Computed values

Within HSE03, As₂Se₃ [#164] is found to have a theoretical minimum direct band gap of 0.806 eV. In the lab, As2Se3 (phase not stated) shows a smallest direct gap of 2.0 eV (single crystal, 300 K, optical absorption).
Sc3In3GaN7 [R3m] (-0.5% biaxial strain in the (0001) plane) was studied in HSE03, where its theoretical minimum direct band gap equals 1.812 eV.
LaRhAl₄Si₂ [#123] was studied in PET-OMAD-S (machine-learned potential), where its formation enthalpy equals -0.61 eV per atom.
Within hybrid DFT (HSE06), BiGaF₆ [#148] (+1% equibiaxial strain in (11-20), other strain components zero) is found to have a theoretical minimum direct band gap of 6.690 eV, an E_strained − E_unstrained of 0.444 meV per atom and an average in-plane stress (tensile positive) of 0.500 GPa.
Ca₄Cu [#221] was studied in MS2, where its DOS within ~0.2 eV of E_F equals 0.905 states/eV per atom.
MgZn₃Zr₄Rh₄ [#107] (-0.8% strain applied along the [001] axis) was studied in DFT (r2SCAN), where its lowest optical phonon frequency at Γ (imaginary shown as negative) equals 57.81 cm⁻¹.
Within DFT (r2SCAN), Nb₂CN [#38] is found to have an electron-phonon mass enhancement parameter λ of 0.633 and an electron MFP at 300 K of 3.317 nm.
Within r2SCAN+D3(BJ), YLuTa₂O₈ [#5] is found to have a static relative permittivity of 18.6.